Simulation summary

- KSbP2S6 (space group P2_1), conduction electrons: HSE06 with spin–orbit coupling Seebeck coefficient at 300 K (doping 1e+18 per cm³) -643 μV/K, Seebeck coefficient at 300 K (doping 1e+19 per cm³) -444 μV/K, Seebeck coefficient at 300 K (doping 1e+20 per cm³) -248 μV/K, Seebeck coefficient at 300 K (doping 1e+21 per cm³) -77 μV/K
- MnSe (space group P6_3mc): r2SCAN spontaneous polarisation 53.6 μC/cm², switching barrier upper bound 67.9 meV/atom, polar well depth upper bound 67.9 meV/atom, ideal switching field upper bound 28.1 MV/cm, non-polar reference's energy above the crystal 67.9 meV/atom
- TaHfScO6 (space group P4_2nm), at 300 kelvin: r2SCAN lattice thermal conductivity (a) 10 W/(m K), lattice thermal conductivity (b) 10 W/(m K), lattice thermal conductivity (c) 10 W/(m K)
- GaTaO4 (space group I41md), holes: r2SCAN with spin–orbit coupling highest power factor over relaxation time (300 K) 5.7 ×10¹⁰ W/(m K² s), highest power factor over relaxation time (600 K) 15 ×10¹⁰ W/(m K² s), highest power factor over relaxation time (900 K) 25 ×10¹⁰ W/(m K² s)
- Mo3Y2Ge4 (space group Pnma), Y 3d, reference: yttrium, in space group 194: r2SCAN binding energy from the Fermi level 155.75 eV, binding energy shift -0.05 eV, initial state part of the shift -0.44 eV, screening part of the shift 0.39 eV
- Bi2AsS2 (space group C2/m), hole carriers: HSE06 with spin–orbit coupling Seebeck coefficient at 600 K (doping 1e+18 per cm³) 5 μV/K, Seebeck coefficient at 600 K (doping 1e+19 per cm³) 113 μV/K, Seebeck coefficient at 600 K (doping 1e+20 per cm³) 85 μV/K
- Sm4N2S3 (space group C2/m), hole carriers: HSE06 Seebeck coefficient at 600 K (doping 1e+18 per cm³) 600 μV/K, Seebeck coefficient at 600 K (doping 1e+19 per cm³) 403 μV/K, Seebeck coefficient at 600 K (doping 1e+20 per cm³) 214 μV/K, Seebeck coefficient at 600 K (doping 1e+21 per cm³) 68 μV/K
- FeRb2F5 (space group Pnma), at 300 kelvin: r2SCAN+U cubic forces at classical thermal displacements percent of harmonic 25, four phonon percent of heat carrying phonons scattering 15, tunnelling percent of conductivity 36
- ordered Ga0.75Al0.25N (space group Pm), at 600 kelvin: r2SCAN frequency below which heat is carried (50%) 93 cm-1, frequency below which heat is carried (90%) 202 cm-1
- Ba3CaRu2O9 (space group P63/mmc): r2SCAN energy of formation -2.38 eV/atom
- BaThP2O8 (space group C2/c): r2SCAN rms displacement along one axis at 298 K (Ba) 0.119 Å, rms displacement along one axis at 298 K (Th) 0.083 Å, rms displacement along one axis at 298 K (P) 0.081 Å, rms displacement along one axis at 298 K (O) 0.103 Å
- ZnHfS3O12 (space group R3c): r2SCAN (remark: has imaginary modes) electronic permittivity 2.58, refractive index 1.61, birefringence 0.016, reflectance below the gap 0.054, electronic polarisability 20.5 Å³ per formula unit, highest polar longitudinal frequency 1326 cm-1
- C4H4CdN10 (space group Pbcn): r2SCAN+rVV10 rms displacement along one axis at 298 K (Cd) 0.107 Å, rms displacement along one axis at 298 K (C) 0.107 Å, rms displacement along one axis at 298 K (N) 0.117 Å, rms displacement along one axis at 298 K (H) 0.183 Å
- ordered Cd0.5Zn0.5O (space group Pna2_1): r2SCAN highest polar longitudinal frequency 538 cm-1
- SnRhAuS3 (space group Cmcm), at 300 kelvin: r2SCAN (remark: metallic, and in good metals electrons carry most of the heat; the lattice part leaves out scattering by electrons, so may be too high) lattice thermal conductivity 1.4 W/(m K), isotopically pure lattice thermal conductivity 1.4 W/(m K), lattice thermal conductivity in 100 nm grains 1.1 W/(m K), lattice thermal diffusivity 0.77 mm²/s, isochoric heat capacity 1.85 MJ/(m³ K), heat capacity weighted anharmonic linewidth percent of frequency 4.8
- Na3SbO4 (space group P2/c), at 600 kelvin: r2SCAN frequency below which heat is carried in 100 nm grains (50%) 75 cm-1, frequency below which heat is carried in 100 nm grains (90%) 493 cm-1